Task: estimate the r²SCAN+rVV10 shifted to the HSE06 gap result for CsLiCeS3 (space group P2_1/m).
Answer: calculated onset above band gap 0.23 eV, onset of direct absorption at 10 per μm 2.80 eV, direct absorption at 589 nm 0.00 per μm and efficiency of an ideal solar cell 0.5 μm thick by direct absorption 12.4 %

Task: estimate the r2SCAN meta-GGA result for Ti2WSi2 (space group P4/mbm).
Answer: states at Fermi level with spin-orbit coupling 0.30 per eV per atom and cohesive energy with spin-orbit coupling 5.93 eV/atom

Task: estimate the r2SCAN meta-GGA result for NiS2 (nickel disulphide) (space group Pnnm).
Answer: calculated least direct gap 0.51 eV

Task: estimate the r2SCAN meta-GGA result for Ti3InO (space group Imma).
Answer: magnetic moment 0.00 μB per atom

Q: What does r²SCAN+rVV10 give for In4GeS3 (space group Pmmn)?
A: The volume is 25.4 Å³ per atom.

Task: estimate the r2SCAN meta-GGA result for Ta4Au2CN (space group P-3m1).
Answer: mean interband ε2 from 800 to 2500 nm 27

Task: estimate the r²SCAN+rVV10 result for Sr4RhBr3 (space group P2/c).
Answer: mean Bader basin volume (Sr) 22.3 Å³, mean Bader basin volume (Rh) 48.9 Å³ and mean Bader basin volume (Br) 42.1 Å³

Q: What does r2SCAN meta-GGA give for ScZr4Ni5Sn5 (space group R3m)?
A: The interband ε2 (3 eV) is 24 and the interband ε2 (5 eV) is 12.

Q: What does r2SCAN meta-GGA give for La2MnPd3Ge4 (space group P-4m2)?
A: The states at the Fermi level is 0.41 per eV per atom.

Q: What does r2SCAN meta-GGA give for La6CoRh2Pt (space group R3)?
A: The interband ε2 (0.5 eV) is 52, the interband ε2 (0.75 eV) is 39, the interband ε2 (1 eV) is 35, the interband ε2 (1.25 eV) is 28, the interband ε2 (1.5 eV) is 25 and the interband ε2 (2 eV) is 18.

Q: What does r2SCAN meta-GGA give for Ba2Mg2Zn3 (space group C2/m)?
A: The interband ε2 (3 eV) is 9.0 and the interband ε2 (5 eV) is 2.7.

Q: What does r2SCAN meta-GGA give for Ni2Sn3 (space group P6_3/mmc)?
A: The elastic constant (C11) is 169 GPa, the elastic constant (C12) is 86.0 GPa, the elastic constant (C13) is 68.2 GPa, the elastic constant (C33) is 184 GPa and the elastic constant (C44) is 65.4 GPa.

Task: estimate the r²SCAN+rVV10 result for C22H20CuN4O6 (space group P-1).
Answer: magnetisation 0.024 T

Q: What does r2SCAN meta-GGA give for Mg2In5 (space group P4/mbm)?
A: The reflectance (450 nm) is 82 %, the reflectance (550 nm) is 88 %, the reflectance (633 nm) is 87 % and the reflectance (650 nm) is 87 %.

Task: estimate the r2SCAN meta-GGA result for Sr4Au2N (space group I4/mmm).
Answer: field gradient Vzz (N) 1.33 ×10²¹ V/m², field gradient's asymmetry (N) 0.00, quadrupole coupling size (N) 0.659 MHz and highest NQR line (N) 0.494 MHz

Q: What does r²SCAN+U give for green phase BaTm2CuO5?
A: The mean Bader charge (Ba) is 1.54 e, the mean Bader charge (Tm) is 2.16 e, the mean Bader charge (Cu) is 1.07 e and the mean Bader charge (O) is -1.39 e.